DFT results

Crystal, Space group, System, Method, D(E) averaged from about 0.2 eV below to about 0.2 eV above EF [states/eV per atom], Electron spin polarization in an energy window around EF [%], Maximum spin magnetic moment on a single atom [Bohr magnetons]
AgCd2Fe, "P4/mmm, tetragonal", +1% (001) biaxial strain, HSE12s, 0.295, -27.18, 3.640